crystal & symmetry & functional & remark & result \\
\hline
monoclinic C$_{19}$H$_{13}$ClO & Pc, no. 7 & r²SCAN+rVV10 shifted to the HSE06 gap & - & onset of direct absorption at 1 per μm 2.87 eV; theoretical onset above band gap 0.02 eV; onset of direct absorption at 10 per μm 2.87 eV; direct absorption at 589 nm 0.00 per μm; efficiency of an ideal solar cell 0.5 μm thick by direct absorption 6.2 % \\
V12CoSi3 & Pmmm & r2SCAN & - & bulk modulus 212 GPa \\
C14 Cr$_2$Hf & - & r2SCAN & - & formation energy 0.1 eV/atom \\
Ba2RhPdGa6 & R-3m & r2SCAN & metallic, and in good metals electrons carry most of the heat & bulk over shear modulus 1.93; longitudinal sound speed 4.30 km/s; transverse sound speed 2.38 km/s; mean sound speed 2.65 km/s; Debye temperature 281 K; minimum lattice thermal conductivity 0.64 W/(m K) \\
BaAuSnGe2 & I4mm & r2SCAN & - & volume 25 Å³/atom \\
monoclinic Br$_8$NpPb$_2$Tl & P2/m, no. 10 & r²SCAN+U & - & other spins edge below the valence band top 0.55 eV; other spins edge above the conduction band bottom 0.06 eV \\
tetragonal MnRh$_4$Ti$_3$ & P4/mmm, no. 123 & r2SCAN & - & nearest neighbours (Ti–Rh) 2.65 Å; nearest neighbours (Mn–Rh) 2.69 Å \\
tetragonal MnPt$_2$Ta & I4/mmm, no. 139 & r2SCAN & - & elastic constant (C11) 302 GPa; elastic constant (C12) 187 GPa; elastic constant (C13) 167 GPa; elastic constant (C33) 398 GPa; elastic constant (C44) 137 GPa; elastic constant (C66) 151 GPa \\
orthorhombic Ca$_3$Ni$_4$Y$_3$ & Amm2, no. 38 & r2SCAN & - & states at the Fermi level per eV per atom of its element (Ca 3d) 0.47; states at the Fermi level per eV per atom of its element (Y 4d) 0.79; states at the Fermi level per eV per atom of its element (Ni 3d) 0.37 \\
monoclinic C$_8$H$_9$NO$_6$ & Pc, no. 7 & r²SCAN+rVV10 & - & nearest neighbours (H–O) 1.01 Å; nearest neighbours (H–N) 1.05 Å; nearest neighbours (C–H) 1.08 Å; nearest neighbours (C–O) 1.21 Å \\
orthorhombic Ag$_2$MnS$_4$Sn & Pmn2$_1$, no. 31 & r2SCAN & - & distance to the next valence band of its spin 0.00 eV \\
YScTi2Ge2 & P4mm & r2SCAN & - & states at the Fermi level per eV per atom of its element (Y 4d) 0.36; states at the Fermi level per eV per atom of its element (Sc 3d) 0.51; states at the Fermi level per eV per atom of its element (Ti 3d) 0.41; states at the Fermi level per eV per atom of its element (Ge 4s) 0.002; states at the Fermi level per eV per atom of its element (Ge 4p) 0.051 \\
orthorhombic Cd$_2$O$_7$Sb$_2$ & Imma, no. 74 & r2SCAN & - & electron mass (along a) 0.23 m_e; electron mass (along b) 0.23 m_e; electron mass (along c) 0.24 m_e \\
triclinic C$_{28}$H$_{14}$Cl$_2$N$_4$ & P$\bar{1}$, no. 2 & r²SCAN+rVV10 shifted to the HSE06 gap & - & refractive index at 589 nm (at 16° from a) 1.29; refractive index at 589 nm (at 40° from b) 2.52; refractive index at 589 nm (at 16° from c) 5.97 \\
Mg16CrAl12 & R3m & r2SCAN & - & states at the Fermi level per eV per atom of its element (Cr 3d) 0.44; states at the Fermi level per eV per atom of its element (Al 3p) 0.28 \\
orthorhombic Ge$_6$V$_2$W & C222, no. 21 & r2SCAN & - & states at the Fermi level per eV per atom of its element (V 3d) 0.71; states at the Fermi level per eV per atom of its element (W 5d) 0.38; states at the Fermi level per eV per atom of its element (Ge 4s) 0.008; states at the Fermi level per eV per atom of its element (Ge 4p) 0.052 \\